At the LAK on r²SCAN geometries level, a Ga atom (bonded to 4 O at 1.84 to 1.89 Å) in amorphous gallium zinc oxide with an atomic Ga:Zn ratio of 5:1 (pristine, quenched model 6) (remark: such values missed their lab check; a learned potential made the glass) shows a ⁷¹Ga C_Q of 16.2 MHz.
According to HSE06 on r²SCAN geometries, a Ga atom (bonded to 4 O; 3.71 Å from the defect) at interstitial H (charge -1; as a hydroxyl; nearest metals Zn at 2.3 Å, Ga at 2.4 Å, Ga at 2.5 Å, Ga at 2.7 Å and Ga at 2.8 Å) in amorphous gallium zinc oxide with an atomic Ga:Zn ratio of 2:1 (remark: such values missed their lab check; a learned potential made the glass; metals trap two of the electrons; includes a lasting rearrangement of the glass) has a ⁷¹Ga C_Q of 22.8 MHz.
At the r2SCAN level, a Ga atom (bonded to 5 O; to 4 O without the defect; 2.47 Å from the defect) at interstitial H (charge +1; as a hydroxyl; nearest metals Ga at 2.5 Å, Ga at 2.6 Å, In at 2.8 Å, Ga at 2.8 Å and In at 2.9 Å) in amorphous indium gallium oxide with an atomic In:Ga ratio of 1:5 (remark: such values missed their lab check; a learned potential made the glass) shows a ⁷¹Ga C_Q of -24.1 MHz and an EFG tensor asymmetry of 0.19.
At the HSE06 on r²SCAN geometries level, a Ga atom (with a share of the trapped electrons; neighbours O at 1.89, 1.90 and 1.93 Å; nearest metal In at 2.76 Å; 2.39 Å from the defect) at interstitial H (charge -1; as a hydroxyl; nearest metals Ga at 2.4 Å, Zn at 2.4 Å, Ga at 2.5 Å, Ga at 2.5 Å and In at 2.8 Å) in non-crystalline In–Ga–Zn oxide with [In]:[Ga]:[Zn] = 1:4:1 (remark: such values missed their lab check; a learned potential made the glass; metals trap two of the electrons, and in HSE06 such forms are almost never as stable as charge +1) shows a ⁷¹Ga C_Q of -19.5 MHz and an EFG tensor asymmetry of 0.43.
At the HSE06 on r²SCAN geometries level, a Ga atom (with a share of the trapped electrons; neighbours O at 1.89, 1.95 and 2.00 Å; nearest metal Ga at 2.48 Å; 1.83 Å from the defect) at an O vacancy holding one H (charge -1; as H on metal; the missing O was bonded to 3 Ga; nearest metals Ga at 1.5 Å, Ga at 1.8 Å, Ga at 2.2 Å, Ga at 3.3 Å and Ga at 3.4 Å) in non-crystalline Ga2O3 (remark: such values missed their lab check; a learned potential made the glass; metals trap two of the electrons; the sign means little, as η is near 1) shows a ⁷¹Ga C_Q of -17.6 MHz and an EFG tensor asymmetry of 1.